First-principles data

Calculations on a Si atom (in a molecule with no bond to the surface; bonded to 2 H and 2 N) of intact adsorbed SiH2(NHtBu)2 on amorphous SiO2 bearing 4.1 OH groups per square nanometer (surface coverage 0.69 nm⁻²) with r2SCAN ΔSCF on r2SCAN+rVV10 geometries (remark: not checked against measurements; one small patch, and a learned potential made the glass; the surface is metastable, as it has a lower form) yield a core-level Si 2p3/2 binding-energy shift (relative to Si bonded to 2 H and 2 N in gaseous SiH2(NHtBu)2) of 0.15 eV, an initial-state part of the Si 2p3/2 shift (relative to Si bonded to 2 H and 2 N in gaseous SiH2(NHtBu)2) of 0.90 eV and a final-state (screening) part of the Si 2p3/2 shift (relative to Si bonded to 2 H and 2 N in gaseous SiH2(NHtBu)2) of -0.75 eV.
With HSE06//r2SCAN+rVV10, we obtain for initially bare Ge(100), with buckled dimers (p(2×2)), after adsorbing 12.5 F per nm² (1.28 nm² cell) (remark: a rebuilt layer, which a real surface needn't reach; r2SCAN+rVV10 missed its lab check on level shifts) a modification-induced vacuum level shift, measured against the potential deep inside the slab of 2.71 eV.
With r2SCAN+rVV10, we obtain for SiH2Cl2 adsorbed on W(110), with half a layer of O in threefold hollows (2×1) (coverage 0.88 per nm², reacted: split into SiH2Cl (on W) and Cl (on W), 1 Si-Cl bond opened) (remark: not checked against measurements; other products may be lower) a ΔE_ads, reactive, from the gas phase (exothermic < 0) of -1.72 eV.
With DFT-PBEsol, we obtain for V_Ru at the Si-terminated (111) surface of CsCl-type RuSi (unreconstructed surface, lowest-energy termination) (remark: the same calculation in r2SCAN missed its lab check on pure metals' adatoms; this ideal face wouldn't be stable in equilibrium) a migration energy barrier of 2.70 eV and an E_a of diffusion, formation energy included, stoichiometric crystal at 300 °C of 3.45 eV.